Task: estimate the HSE result for Ca at the Zr position in polar orthorhombic ZrO2 (remark: the host's gap may be too narrow).
Answer: (0/-2) defect level above the top of the valence band 1.14 eV and (0/-2) defect level below the bottom of the conduction band 4.39 eV

Q: What does transition-state theory on r²SCAN+rVV10 give for Co/Cu(111) (single adatom, B step, triangular microfacet) (remark: this method missed its lab check on barriers)?
A: The hop-over (roll-over) step-descent rate per path at 25 °C is 97 s⁻¹, the hop-over (roll-over) step-descent rate per path at 100 °C is 12000 s⁻¹, the hop-over (roll-over) step-descent rate per path at 250 °C is 2.8e+06 s⁻¹ and the hop-over (roll-over) step-descent rate per path at 400 °C is 6e+07 s⁻¹.

Q: What does r²SCAN give for an O atom (bonded to 2 In, 1 Ga and 1 Zn; to 2 In and 1 Zn without the defect; 3.88 Å from the defect) at an O vacancy (charge 0; the missing O was bonded to 2 In and 1 Zn; nearest metals Zn at 1.7 Å, In at 1.9 Å, In at 2.4 Å, Zn at 2.9 Å and Zn at 3.1 Å) in amorphous InGaZnO4 (cooled at 270 K/ps) (remark: such values missed their lab check; a learned potential made the glass)?
A: The ¹⁷O NMR quadrupolar coupling parameter C_Q is -2.12 MHz and the electric-field-gradient (EFG) asymmetry η is 0.18.

Q: What does r²SCAN on r²SCAN+rVV10 geometries give for a slab model of the monoclinic HfO2 (-111) surface (P21/c, free-standing, 5 cation layers) (with 1 × (3 O replaced by 2 N) on each face per 44 Å² cell) (remark: not checked against measurements)?
A: The surface energy (mean of both faces, relative to the crystal and free NH3 and H2O at 0 K) is 3.30 J/m², the ΔE vs. bulk m-phase (P21/c) and free NH3 and H2O at 0 K is 897.5 meV per cation, the energy to replace 3 O of the bare film with 2 N, using NH3 and producing H2O (negative if favored) is 5.542 eV and the magnitude of the vacuum potential step across the slab is 0.00 eV.